| formula | theory | remark | harmonic ΔG_ads at 200 °C, 10 Pa [eV] | harmonic ΔG_ads at 300 °C, 10 Pa [eV] | harmonic ΔG_ads at 400 °C, 10 Pa [eV] |
|---|---|---|---|---|---|
| SiH3CH3 adsorbed on Si-terminated Mo5Si3(110) | r2SCAN+rVV10//rev-vdW-DF2 | the same calculation in rev-vdW-DF2 missed its lab check on binding energies; some starts fell apart, so it may be short-lived | -0.18 | 0.07 | 0.32 |
| CH3N(CH3)CH2CH2NCH2 on Co/Si-terminated CoSi2(110) | r2SCAN+rVV10//rev-vdW-DF2 | the same calculation in rev-vdW-DF2 missed its lab check on binding energies | -1.33 | -1.00 | -0.67 |
| cyclo-[CH(CH2CH3)CH2CH2CH2CH2] on Al-terminated Ni2Al3(10-11) | r2SCAN+rVV10//rev-vdW-DF2 | the same calculation in rev-vdW-DF2 missed its lab check on binding energies | 0.65 | 0.90 | 1.14 |
| cyclo[CH(SiH3)CHCHCHCH] adsorbed on Ni/Si-terminated NiSi(010) (axes b < a < c) | rev-vdW-DF2 | this method missed its lab check on binding energies | -1.14 | -0.81 | -0.49 |